1. hydroxylated α-cristobalite SiO2(101) (single silanols, 4.9 OH/nm²), O atom (in C3H9O3Si; bonded to C and Si; accepting an H bond from O; one of 3 alike) of the adsorbed product of the step O-H* + SiPh(OMe)3 → O-Si(OMe)3* + C6H6, adsorbate coverage of 0.61 per nm²: HSE06 ΔSCF on r²SCAN+rVV10 geometries (remark: its lab check passed, but had no case like this; the product may have lower forms) BE(O 1s) relative to E_vac of the surface prior to adsorption (single-line experimental calibration) 538.49 eV, O 1s binding energy shift relative to the substrate peak 0.54 eV